4H-carborundum, Au at the Si position, 4H polytype, charge +1, spin 1, on the hexagonal site of Si, about Cs symmetry, nucleus: C with 3 Si at 1.86 Å and 1 Au at 2.14 Å, with the most spin / HSE06 (remark: the ground state is unsure) / isotropic ¹³C hyperfine coupling constant 22.3 MHz / dipolar ¹³C hyperfine coupling constant T (A∥ = a_iso + 2T) 17.3 MHz / Voronoi spin population of the atom 0.391 electrons / spin-up minus spin-down s occupation in the atom's PAW sphere 0.013 electrons / integrated p spin density inside the atomic PAW sphere 0.206 electrons
C (Fd-3m), S on C's site, charge +1, spin 1/2, about C3v symmetry, nucleus: C with 4 C at 1.54 to 1.56 Å, 2.94 Å from the atom with the most spin, mean of 3 alike / PBEsol on HSE06 geometries / isotropic ¹³C hyperfine coupling constant 33.8 MHz / dipolar ¹³C hyperfine coupling constant T (A∥ = a_iso + 2T) 0.90 MHz / Voronoi spin population of the atom 0.009 electrons
quartz (silicon(IV) oxide) (No. 154), defect pair of C at the O position and a Na interstitial defect, charge 0, spin 1/2, about C1 symmetry, nucleus: C with 3 Si at 1.82 to 1.85 Å, part of the defect and with the most spin / PBEsol on HSE06 geometries / isotropic ¹³C hyperfine coupling constant 51.3 MHz / dipolar ¹³C hyperfine coupling constant T (A∥ = a_iso + 2T) 64.6 MHz / Voronoi spin population of the atom 0.771 electrons
beta-trisilicon tetranitride, defect pair of C at the Si position and Ti at the Si position, charge +1, spin 1/2, about C1 symmetry, nucleus: C with 3 N at 1.36 to 1.39 Å, part of the defect, 2.6 Å from the atom with the most spin / PBEsol on HSE06 geometries / isotropic ¹³C hyperfine coupling constant 0.19 MHz / dipolar ¹³C hyperfine coupling constant T (A∥ = a_iso + 2T) 0.74 MHz / Voronoi spin population of the atom 0.000 electrons
ferroelectric orthorhombic hafnium(IV) oxide, defect pair of C at the O position and Si at the Hf position, charge -1, spin 1/2, on the O site with 4 Hf at a mean 2.18 Å, about C1 symmetry, nucleus: C with 1 Si at 1.86 Å and 3 Hf at 2.32 to 2.42 Å, part of the defect and with the most spin / r2SCAN on HSE06 geometries (remark: this charge is never the stable one; the electron may be partly the host's own; in a test radical the isotropic part was over 25% off the all-electron value) / isotropic ¹³C hyperfine coupling constant 114 MHz / dipolar ¹³C hyperfine coupling constant T (A∥ = a_iso + 2T) 62.7 MHz
zinc-blende gallium monoarsenide, defect pair of C at the As position and a Ga antisite on the As site, charge 0, spin 1/2, about Cs symmetry, nucleus: C with 4 Ga at 1.98 to 2.07 Å, part of the defect, 4.34 Å from the atom with the most spin / HSE06 (remark: probably depends on the cell's size) / isotropic ¹³C hyperfine coupling constant -0.98 MHz / dipolar ¹³C hyperfine coupling constant T (A∥ = a_iso + 2T) 0.17 MHz / Voronoi spin population of the atom -0.002 electrons / integrated p spin density inside the atomic PAW sphere -0.001 electrons
alpha-aluminum(III) oxide, defect pair of C at the Al position and Mg at the Al position, charge +3, spin 3/2, about C1 symmetry, nucleus: C with 3 O at 1.28 to 1.31 Å, part of the defect, 2.8 Å from the atom with the most spin / PBEsol on HSE06 geometries (remark: the ground state is unsure) / isotropic ¹³C hyperfine coupling constant -0.23 MHz / dipolar ¹³C hyperfine coupling constant T (A∥ = a_iso + 2T) 0.51 MHz / Voronoi spin population of the atom 0.006 electrons